With DFT-PBEsol, we obtain for CaAuZn3 (I4mm) a volume of 19 Å³ per atom.
Calculations on FePd2Pt5 (I4/mmm) (at 1.5 GPa) with DFT (LDA) yield a computed energy band gap of 0.0 eV.
With DFT-HSE06, we obtain for PuPd3C (Pm-3m) a volume of 16 Å³ per atom.
With DFT-HSE06, we obtain for UBi2O6 (P-3m1) (+1% biaxial strain in the (0001) plane) a computed energy band gap of 2.7 eV.
Calculations on Sr2TiRuO6 (Fm-3m) with DFT-r2SCAN yield a formation energy from the elements of -2.8 eV/atom.
Calculations on MgGa2SnN4 (Pmm2) with AK13 yield an electron band mass of 0.20 m₀.
Calculations on POBr3 (Pmn2_1) with r²SCAN+D3(BJ) yield an electron band mass of 1.42 m₀.
With MS2, we obtain for SrMg2Ir4Si4 (I-42m) (at 5 GPa) a density of electronic states g(E) within roughly 0.4 eV on either side of the Fermi level of 0.375 states/eV per atom.
With DFT-r2SCAN, we obtain for V2Fe (P-3m1) a computed energy band gap of 0.0 eV.
Calculations on C6H2F4O2 (P2_1/c) with rVV10 yield a volume of 10 Å³ per atom.
Calculations on Ru3Ni3Ge2Si2 (Cm) with r²SCAN+rVV10 yield a volume of 14 Å³ per atom.
With DFT-r2SCAN, we obtain for LaFeAl4 (Pmma) a formation energy from the elements of -0.4 eV/atom.
With DFT-r2SCAN, we obtain for Ca2PdAu3In2 (P3m1) (at 4 GPa) a volume change of -4.474 %.
With DFT-HSE06, we obtain for Sc4PtAuAg6 (I4mm) a formation energy from the elements of -0.5 eV/atom.
Calculations on Na2ZnSnSe4 (I-42m) (at 1 GPa) with DFT-PBEsol yield a volume of 23 Å³ per atom.
With DFT-r2SCAN, we obtain for In2C3N6 (C2/m) a θD^el of 411.5 K.